Simulation summary

Q: What does r2SCAN give for Ge_{Al} in monoclinic Sr3Al2Si2 [C2/m] (1/10 substitution)?
A: The lattice constant a is 6.404 Å, the lattice constant b is 19.14 Å, the lattice constant c is 4.189 Å, the mean distance from the doped site to its 3 nearest neighbours is 2.526 Å and the change in volume per atom is -0.755 %.

Task: estimate the r2SCAN result for Mn_{Ru} in tetragonal RuCoCu2 [P4/mmm] (1/9 substitution).
Answer: lattice constant a 2.510 Å, lattice constant c 7.669 Å, mean distance from the doped site to its 12 nearest neighbours 2.612 Å and change in volume per atom -0.557 %

Task: estimate the r2SCAN result for Ag_{Sr} in rock-salt SrO (1/16 substitution).
Answer: lattice constant a 5.144 Å, mean distance from the doped site to its 6 nearest neighbours 2.594 Å and change in volume per atom -1.461 %

Task: estimate the r2SCAN result for tetragonal LaPd5Al2 [I4/mmm].
Answer: lattice constant a 4.188 Å and lattice constant c 15.07 Å